Computed values

compound; space group; theory; remark; result
strontium niobium zirconium oxide Sr2NbZrO6; No. 123; MACE-MPA-0 (machine-learned potential); -; elastic stiffness constant C44 58.75 GPa
In3As2Sb; P3m1; DFT-PBE; doubtful; "elastic stiffness constant C44 20.16 GPa; polycrystalline Poisson's ratio ν (Hill average) 0.298; theoretical Vickers hardness (H_v, empirical model) 3.072 GPa; v_L (polycrystal) 3.639 km/s; polycrystalline shear wave velocity 1.951 km/s; Debye temperature from elastic constants 204.5 K"
barium aluminum titanium oxide BaAl2TiO6; No. 123; MACE-MPA-0 (machine-learned potential); -; "elastic stiffness constant C44 64.66 GPa; polycrystalline Poisson's ratio ν (Hill average) 0.295; v_L (polycrystal) 7.312 km/s; polycrystalline shear wave velocity 3.940 km/s; Debye temperature from elastic constants 595.1 K"
rock-salt ScSb; No. 225; DFT-PBE; -; "elastic stiffness constant C44 23.78 GPa; polycrystalline Poisson's ratio ν (Hill average) 0.271; v_L (polycrystal) 4.582 km/s; polycrystalline shear wave velocity 2.570 km/s; Debye temperature from elastic constants 289.1 K"